DFT results

Within DFT (PBEsol), monoclinic RuAg2O2F4 [C2/m] (-1% biaxial strain in the (010) plane) (remark: doubtful: it relaxed to a cell whose proportions differ from the given one's by over 8%) is found to have a strain-induced change in total energy of 0.485 meV atom⁻¹ and an average of the two in-plane principal stresses (tension taken as positive) of -0.159 GPa.

Within PET-OMat-S (machine-learned potential), cubic Fe [Fm-3m] (+1% uniaxial strain along [111]) is found to have a strain-induced change in total energy of 0.589 meV atom⁻¹ and an axial stress under uniaxial loading (tensile positive) of 1.541 GPa.

Sc5RhPd4 [P4/mmm] (+2% biaxial strain in the (100) plane, other dimensions held) was studied in MACE-MPA-0 (machine-learned potential), where its strain-induced change in total energy equals 9.679 meV atom⁻¹ and its average of the two in-plane principal stresses (tension taken as positive) equals 4.134 GPa.

tetragonal U2OsC2 [I4/mmm] (+3.6% biaxial strain in the (001) plane, other dimensions held) was studied in PET-OMat-S (machine-learned potential), where its strain-induced change in total energy equals 49.05 meV atom⁻¹ and its average of the two in-plane principal stresses (tension taken as positive) equals 13.59 GPa.

Within r2SCAN meta-GGA, Ba3SrMg4 [P4/mmm] (+3% uniaxial strain along [001]) (remark: doubtful) is found to have a strain-induced change in total energy of 1.383 meV atom⁻¹.

Within DFT (PBEsol), rhombohedral Ga5Al2P3Sb4 [R3m] (+3% biaxial strain in the (0001) plane) is found to have a strain-induced change in total energy of 17.41 meV atom⁻¹ and an average of the two in-plane principal stresses (tension taken as positive) of 3.631 GPa.

Within optB88-vdW, stannite Cu2ZnSiTe4 [I-42m] (+2.4% biaxial strain in the (001) plane, other dimensions held) is found to have a strain-induced change in total energy of 10.94 meV atom⁻¹ and an average of the two in-plane principal stresses (tension taken as positive) of 2.324 GPa.

Within DFT (PBEsol), orthorhombic La4NiO8 [Cmmm] (+0.5% uniaxial strain along [001]) is found to have a strain-induced change in total energy of 0.137 meV atom⁻¹ and an axial stress under uniaxial loading (tensile positive) of 0.645 GPa.

Within PET-OMAD-S (machine-learned potential), rhombohedral HfNb2Si2C5 [R3m] (-1.5% biaxial strain in the (0001) plane) is found to have a strain-induced change in total energy of 6.216 meV atom⁻¹ and an average of the two in-plane principal stresses (tension taken as positive) of -5.153 GPa.

TiAl3-type TaPd3 (+1% biaxial strain in the (110) plane) was studied in SevenNet-l3i5 (machine-learned potential), where its strain-induced change in total energy equals 2.672 meV atom⁻¹ and its average of the two in-plane principal stresses (tension taken as positive) equals 2.741 GPa.

Within EAM (force field), Mg2NiAl [P63/mmc] (-1.5% uniaxial strain along [1-100]) is found to have a strain-induced change in total energy of 0.422 meV atom⁻¹ and an axial stress under uniaxial loading (tensile positive) of -0.480 GPa.

Within HISS, Co7Ni5 [Pmm2] (+2% uniaxial strain along [001]) (remark: doubtful) is found to have a strain-induced change in total energy of -29.53 meV atom⁻¹ and an axial stress under uniaxial loading (tensile positive) of 2.939 GPa.

monoclinic BaAgN [C2/c] (+1.2% uniaxial strain along [010]) was studied in r2SCAN meta-GGA, where its strain-induced change in total energy equals 0.530 meV atom⁻¹ and its axial stress under uniaxial loading (tensile positive) equals 0.698 GPa.

Within DFT (PBEsol), Cu2HgSnS4 [I-42m] (-4.5% uniaxial strain along [100], other dimensions held) is found to have a strain-induced change in total energy of 13.64 meV atom⁻¹ and an axial stress under uniaxial loading (tensile positive) of -4.519 GPa.

Within r2SCAN meta-GGA, Y2C3N6 [C2/m] (-1% uniaxial strain along [010]) is found to have a strain-induced change in total energy of 0.524 meV atom⁻¹ and an axial stress under uniaxial loading (tensile positive) of -1.097 GPa.

Within SevenNet-l3i5 (machine-learned potential), cubic Nb3Au [Pm-3n] (-2.4% biaxial strain in the (001) plane) is found to have a strain-induced change in total energy of 19.02 meV atom⁻¹ and an average of the two in-plane principal stresses (tension taken as positive) of -7.226 GPa.

Within PET-MAD-S 1.6 (machine-learned potential), trigonal CV2 [P-3m1] (+1.2% uniaxial strain along [0001]) is found to have a strain-induced change in total energy of 2.181 meV atom⁻¹ and an axial stress under uniaxial loading (tensile positive) of 5.161 GPa.

Within PET-OMat-S (machine-learned potential), tetragonal Pd7PbP2 [I4/mmm] (+1.2% biaxial strain in the (001) plane) is found to have a strain-induced change in total energy of 3.017 meV atom⁻¹ and an average of the two in-plane principal stresses (tension taken as positive) of 2.460 GPa.

Within r2SCAN meta-GGA, scheelite-type ZrGeO4 (-1% biaxial strain in the (001) plane) is found to have a strain-induced change in total energy of 3.414 meV atom⁻¹ and an average of the two in-plane principal stresses (tension taken as positive) of -4.891 GPa.

tetragonal ordered Ga0.2Al0.8N [I-4] (+3% uniaxial strain along [110], other dimensions held) was studied in PBEsol+D3(BJ), where its strain-induced change in total energy equals 10.32 meV atom⁻¹ and its axial stress under uniaxial loading (tensile positive) equals 10.19 GPa.

Within PET-OMat-S+D3(BJ) (machine-learned potential), rhombohedral ordered In0.75Ga0.25Te0.5Se0.5 [R3m] (+2.4% biaxial strain in the (0001) plane, other dimensions held) is found to have a strain-induced change in total energy of 8.491 meV atom⁻¹ and an average of the two in-plane principal stresses (tension taken as positive) of 1.720 GPa.

orthorhombic CoGaAl2 [Cmcm] (-3% biaxial strain in the (010) plane, other dimensions held) was studied in PET-OMat-S (machine-learned potential), where its strain-induced change in total energy equals 19.08 meV atom⁻¹ and its average of the two in-plane principal stresses (tension taken as positive) equals -7.696 GPa.

trigonal AgAlS2 [P3m1] (+1% uniaxial strain along [11-20], other dimensions held) was studied in PET-OMat-S (machine-learned potential) (remark: doubtful: this method may have relaxed the cell to another structure than the given one), where its strain-induced change in total energy equals 0.101 meV atom⁻¹ and its axial stress under uniaxial loading (tensile positive) equals 0.527 GPa.

Within PET-OMat-S (machine-learned potential), tetragonal Mo3Cr2 [P4/mmm] (+2.4% uniaxial strain along [001]) is found to have a strain-induced change in total energy of 8.391 meV atom⁻¹ and an axial stress under uniaxial loading (tensile positive) of 7.757 GPa.

rhombohedral Tl4MnSnF12 [R-3m] (+0.5% biaxial strain in the (0001) plane) was studied in MACE-MPA-0 (machine-learned potential), where its strain-induced change in total energy equals 0.088 meV atom⁻¹ and its average of the two in-plane principal stresses (tension taken as positive) equals 0.139 GPa.

tetragonal Zr3Au2In [P4/mmm] (+2% uniaxial strain along [001], other dimensions held) was studied in r2SCAN meta-GGA (remark: doubtful), where its strain-induced change in total energy equals 4.797 meV atom⁻¹.

Within PET-OMAD-S+D3(BJ) (machine-learned potential), monoclinic C6H10S2 [P2_1/c] (-1.5% biaxial strain in the (001) plane) is found to have a strain-induced change in total energy of 0.250 meV atom⁻¹ and an average of the two in-plane principal stresses (tension taken as positive) of -0.280 GPa.

Within Stillinger-Weber (force field), hexagonal diamond Si [P6_3/mmc] (-1.2% biaxial strain in the (11-20) plane) is found to have a strain-induced change in total energy of 3.288 meV atom⁻¹ and an average of the two in-plane principal stresses (tension taken as positive) of -2.205 GPa.

Within SevenNet-l3i5 (machine-learned potential), Ti4RuFe3 [I4/mmm] (-2.25% biaxial strain in the (001) plane) is found to have a strain-induced change in total energy of 13.79 meV atom⁻¹ and an average of the two in-plane principal stresses (tension taken as positive) of -7.500 GPa.

orthorhombic CaCu3O4 [Cmmm] (-1.5% uniaxial strain along [010]) was studied in DFT (PBEsol) (remark: doubtful), where its strain-induced change in total energy equals 2.313 meV atom⁻¹ and its axial stress under uniaxial loading (tensile positive) equals -4.093 GPa.

rhombohedral Zr2GaB [R-3m] (+1% biaxial strain in the (11-20) plane, other dimensions held) was studied in SevenNet-l3i5 (machine-learned potential), where its strain-induced change in total energy equals 2.501 meV atom⁻¹ and its average of the two in-plane principal stresses (tension taken as positive) equals 2.160 GPa.

Within r2SCAN meta-GGA, trigonal SrRu2O6 [P-31m] (+1.5% biaxial strain in the (11-20) plane) is found to have a strain-induced change in total energy of 2.009 meV atom⁻¹ and an average of the two in-plane principal stresses (tension taken as positive) of 1.776 GPa.